## Sr-Ga-Bi compound SrGa2Bi (space group P2_1/m)
r2SCAN+rVV10 results
real dielectric function ε1(633 nm): 0.08
imaginary permittivity ε″ at 633 nm: 22

## Ba2CaIr (space group Immm)
r2SCAN+rVV10 results
real dielectric function ε1(633 nm): 1.8
imaginary permittivity ε″ at 633 nm: 8.8

## Nb-V-W compound NbVW (space group Imma)
r2SCAN meta-GGA results
real dielectric function ε1(633 nm): 9.4
imaginary permittivity ε″ at 633 nm: 39

## HfIrGe (space group Pnma)
r2SCAN meta-GGA results
real dielectric function ε1(633 nm): 10
imaginary permittivity ε″ at 633 nm: 22